First-principles data

Calculations on the Cu-Cu contact between fcc (111) faces with interfacial N at 3 at/nm² (stack given from the bottom upwards, close-packed rows parallel, two leads in alignment) with r²SCAN (remark: an idealized interface) yield a net Bader charge per area of the N of -3.8 e/nm².
With r²SCAN, we obtain for the interface between two C11b MoSi2(110) slabs with an interlayer of 7.1 N atoms per nm² (stacking from bottom to top, close-packed rows parallel) (remark: an idealized interface) a net Bader charge per area of the N of -15.8 e/nm².
With r²SCAN, we obtain for the fcc Cu(111)/N (6.8 atoms/nm²)/hcp Ru(0001) stack (bottom-to-top order, 13:12 surface-cell match, maximum strain 1.4%, 16° twist between close-packed rows of successive crystals) (remark: an idealized interface) a net Bader charge per area of the N of -7.3 e/nm².